* Sb$_{2}$SeTe$_{2}$, ultrathin sheet, -1.5% biaxial strain in its plane: HSE06 hybrid DFT (remark: doubtful) electron affinity 3.75 eV
* rutile SnO$_{2}$, +1% biaxial strain in the (110) plane: DFT-LDA lowest optical phonon at the zone centre (negative if imaginary) 103.3 cm⁻¹
* ordered Hf$_{0.5}$Zr$_{0.5}$S$_{2}$ (P-3m1, No. 164), -1.6% uniaxial strain along [1-100]: PET-OMat-S+D3(BJ) (machine-learned potential) volume 21.4 Å³/atom
* CsCl-type InPd, at 5 GPa: DFT (PBE) density of states within about 0.2 eV of the Fermi level 0.361 states/eV per atom, mean Fermi velocity 10.14 10⁵ m/s
* ordered Hf$_{0.25}$Zr$_{0.75}$O$_{2}$ (P-4m2, No. 115), +1.6% biaxial strain in the (001) plane: PET-OMAD-S (machine-learned potential) volume 11.3 Å³/atom
* TiV2 (Fd-3m), +1.5% uniaxial strain along [111]: PET-OMat-S (machine-learned potential) volume 15.0 Å³/atom
* CdF$_{2}$ (cadmium fluoride), ultrathin sheet, +3.2% uniaxial strain along a shortest lattice vector, other dimensions held: HSEsol electron affinity 4.51 eV
* ordered WGe$_{0.5}$Si$_{0.5}$O$_{4}$ (C2/m, No. 12): DFT (PBE) density of states within about 0.4 eV of the Fermi level 0.292 states/eV per atom
* Pb3HgSeTe3 (R3m): PET-OMat-S (machine-learned potential) (remark: without LO-TO splitting) highest zone-center phonon frequency 138 cm-1
* W7Nb (P-4m2): PET-OMat-S (machine-learned potential) formation energy 0.11 eV/atom
* γ-TiAl (P4/mmm): DFT (PBE) volume 16.2 Å³/atom
* HfNbN2 (P2/m): AM05 calculated band gap 0.00 eV